{"compound": "ZrCoNiSi2", "space_group": "I-4m2, tetragonal", "method": "PW91", "net magnetic moment [μB per atom]": 0.1}
{"compound": "LaCoO3", "space_group": "R-3c", "lab value": "LaCoO3 (phase not stated): saturation moment per atom = 0.14 μB (film, 10 K, epitaxially strained on LSAT(111))", "method": "WC", "net magnetic moment [μB per atom]": 0.3}